Task: estimate the HSE06 on r2SCAN geometries result for a Zn atom (bonded to 4 O; 3.24 Å from the defect) at interstitial H (charge -1; as H on metal; nearest metals Ga at 1.6 Å, In at 2.5 Å, In at 2.8 Å, In at 3.1 Å and Ga at 3.2 Å) in amorphous form of InGaZnO4 (remark: such values missed their lab check; a learned potential made the glass; usually not the lowest form at this charge; the sign means little, as η is near 1).
Answer: ⁶⁷Zn C_Q -20.0 MHz